Simulation summary

Within harmonic transition-state theory on rev-vdW-DF2, the splitting of surface-bound Al(CH₃)₂Cl into surface-bound Al(CH₃)₂ and Cl on the Al/Rh-terminated (110) face of RhAl already carrying 11.9 adsorbed fluorine atoms per square nanometer (surface cell area 1.01 nm²) (remark: this method missed its lab check on clean surfaces' barriers; the layer has a lower arrangement that the search missed; the surface itself rearranges; may include a further rebuilding of the surface; any barrier to entering the layer is left out; may be too fast, as any rise to the separated fragments isn't counted) is found to have a log10 of the reaction probability per collision from the gas (300 °C, if the layer doesn't block it) of 0.0.
CH₃CH(CH₂)CH₃-precovered (1.9 nm⁻²), Al-terminated RuAl(100) with adsorbed Ru(CO)₄ (surface cell area 1.07 nm²) was studied in rev-vdW-DF2 (remark: an adsorbed state may be short-lived; it may split as it lands), where its shortest bond from adsorbate Ru to surface Al equals 2.58 Å, its shortest bond from adsorbate C to surface Ru equals 2.02 Å, its shortest bond from adsorbate C to surface Al equals 2.15 Å, its shortest bond from adsorbate O to surface Al equals 1.91 Å, its longest Ru-C bond length within the adsorbate equals 2.29 Å and its longest C-O bond length within the adsorbate equals 1.32 Å.
An N atom (bonded to H, C and Si; accepting an H bond from O, donating an H bond to O) of intact adsorbed SiH2(NHtBu)2 on dehydrated a-SiO₂ surface carrying free OH groups (1.4 per nm²) alongside strained, exposed Si atoms (coverage 0.69 × 10¹⁴ cm⁻²) was studied in HSE06 ΔSCF on r2SCAN+rVV10 geometries (remark: not checked against measurements; one small patch, and a learned potential made the glass; the surface is metastable, as it has a lower form), where its core-level N 1s binding-energy shift (relative to N bonded to H, C and Si in gaseous SiH2(NHtBu)2) equals 1.23 eV.
A Cᵢ-Ge_C pair in diamond (carbon) (charge +1, spin 1/2, about C1 symmetry, nucleus: C with 3 C at 1.52 Å and 1 Ge at 1.81 Å, 4.12 Å from the atom with the most spin) was studied in r2SCAN on HSE06 geometries, where its net spin on the atom (in its Voronoi cell) equals 0.021 electrons.
A Mo atom (bonded to 5 Cl, and to O of the surface) of intact adsorbed MoCl5 on a-Al₂O₃ functionalized with OH at 7.2 groups/nm² (coverage 0.90 × 10¹⁴ cm⁻²) was studied in PBEsol ΔSCF on r2SCAN+rVV10 geometries (remark: not checked against measurements; one small patch, and a learned potential made the glass; the surface is metastable, as it has a lower form; less sure, as electrons probably drifted into a level that the hole pulls down; about the mean of a spin-split line; less sure for a transition metal in a compound), where its core-level Mo 3d5/2 binding-energy shift (relative to Mo bonded to 6 C in gaseous hexacarbonylmolybdenum) equals 1.76 eV.
Within LAK on r2SCAN geometries, a Ga atom (bonded to 4 O; 3.10 Å from the defect) at an O vacancy holding one H (charge +1; as H on metal; the missing O was bonded to 3 Ga; nearest metals Ga at 1.8 Å, Ga at 2.1 Å, Ga at 2.9 Å, Ga at 3.1 Å and Ga at 3.7 Å) in amorphous Ga-Zn oxide (Ga:Zn = 5:1) (remark: such values missed their lab check; a learned potential made the glass; includes a lasting rearrangement of the glass) is found to have a quadrupole coupling C_Q of ⁷¹Ga of 14.3 MHz.
A N_O-N_O pair in m-hafnium(IV) oxide (at O sites with 3 Hf neighbors (average 2.08 Å) and 3 Hf neighbors (average 2.08 Å), spin moment 2 μB in the +2 charge state and 1 μB in the +1 charge state) was studied in r2SCAN + one-dimensional multiphonon theory with HSE06 coupling (remark: the spin is unsure; the host also self-traps holes; such values missed their lab check badly, and real capture can be far faster), where its direct multiphonon capture cross-section at 300 K (hole capture at charge +1) equals 7e-19 cm².
An O atom (bonded to 1 In, 1 Ga and 2 Zn; 2.76 Å from the defect) at an O vacancy with one H 2.9 Å away (charge -1; as H on metal; the missing O was bonded to 1 In, 1 Ga and 2 Zn; the metals nearest to the vacant site are Ga at 1.7 Å, In at 1.9 Å, Zn at 2.2 Å, Zn at 2.3 Å and In at 3.6 Å) in amorphous In-Ga-Zn oxide (In:Ga:Zn = 3:2:1) was studied in r2SCAN meta-GGA (remark: such values missed their lab check; a learned potential made the glass; it may ionize in a larger cell; metals trap two of the electrons, and in HSE06 such forms are almost never as stable as charge +1), where its quadrupole coupling C_Q of ¹⁷O equals -4.30 MHz and its field-gradient asymmetry η equals 0.14.
The V_N defect in sinoite (disilicon dinitride oxide) (defect charge of +3) was studied in r2SCAN meta-GGA (remark: such values missed their lab check; metastable, as the same atoms form a lower defect; a lower, rearranged state exists), where its initial-state N 1s binding-energy shift from the perfect crystal (one atom 2.9 Å from the defect's centre, the 2nd highest in value of 4 sorts there) equals 2.16 eV, its initial-state N 1s binding-energy shift from the perfect crystal (one atom 2.9 Å from the defect's centre, the highest in value of 4 sorts there) equals 2.47 eV, its initial-state O 1s binding-energy shift from the perfect crystal (one atom 2.9 Å from the defect's centre) equals 2.25 eV, its initial-state O 1s binding-energy shift from the perfect crystal (one atom 3.5 Å from the defect's centre) equals 1.34 eV, its initial-state N 1s binding-energy shift from the perfect crystal (one atom 4.5 Å from the defect's centre) equals 2.96 eV and its initial-state O 1s binding-energy shift from the perfect crystal (one atom 4.6 Å from the defect's centre) equals 3.15 eV.
A freestanding 1.2 nm (101̄0) film of tantalum disilicide in P6₂22, no. 180 (17-atomic-layer slab with two Si-terminated surfaces, each cleaved 0.66 Å above the underlying Si layer) was studied in r2SCAN meta-GGA (remark: this method missed its lab check on elements' work functions), where its work function equals 4.51 eV.
Ca on Ni's site in Ni2Si in Pnma (the lowest of the inequivalent sites) was studied in RPBE on r2SCAN geometries (remark: not checked against measurements), where its solution energy (against bulk Ca and bulk Ni) equals 2.49 eV.
the aqueous conversion of [Mg(C2H7O7P2)(H2O)4]⁺ (octahedral, singlet, ligand bound by 2 phosphoryl O, protonated at alcohol O and phosphoryl O ×3) to [Mg(C2H7O7P2)(H2O)5]⁺ (octahedral, singlet, ligand bound by 1 phosphoryl O, protonated at alcohol O and phosphoryl O ×3) (balanced by liquid water; ligand, in any protonation state: 1-hydroxyethane-1,1-diphosphonate) was studied in PBE0-D3(BJ)/SMD//B3LYP-D4 with no outer waters (remark: not checked against measurements), where its standard Gibbs energy change at 25 °C equals 7.2 kJ/mol.
CH₂NH(ads) → CH₂N(ads) + H(ads) on Ti₅Si₃(0001) with mixed Si/Ti termination was studied in RPBE//rev-vdW-DF2 (remark: not checked against measurements; the program warned about an electronic state), where its reaction energy (each species adsorbed separately) equals -1.57 eV.
The adsorbed product of the step Ti(NMe2)4 → Ti(NMe2)3* + NMe2* on adsorbate-free Ta(110) (coverage 0.81 × 10¹⁴ cm⁻²) was studied in r2SCAN on r2SCAN+rVV10 geometries (remark: the product may have lower forms), where its work function with the adsorbate equals 3.09 eV.
Within r2SCAN+rVV10, initially bare (110)-oriented GaAs after a surface uptake of 0.7 × 10¹⁴ HBr/cm² (1.35 nm² surface cell) is found to have a mean Bader charge before the modification (surface As bonded to 1 H of the added atoms) of -0.63 e, a mean Bader charge after the modification (surface As bonded to 1 H of the added atoms) of -0.29 e, a mean length of the intact back bonds to Ga before the modification (surface As bonded to 1 H of the added atoms) of 2.435 Å and a mean length of the intact back bonds to Ga after the modification (surface As bonded to 1 H of the added atoms) of 2.472 Å.
Within ωB97M-V/SMD//B3LYP-D4, the oxidative attack of H₂SO₅ in water on the Si–Si bond of SiF₂-Si at a (100)-type edge of the hydrogen-terminated Si10 cage model of silicon (stepwise oxidation mechanism, with 3 additional explicit waters, etchant as a preformed complex at 1 M) (remark: this method missed its lab check) is found to have a Gibbs energy barrier at 25 °C (largest rise from the reactants or any minimum reached first) of 82.0 kJ/mol and a log10 of the Eyring rate per bond in s⁻¹ (25 °C, 1 mol/L of preassociated etchant) of -1.6.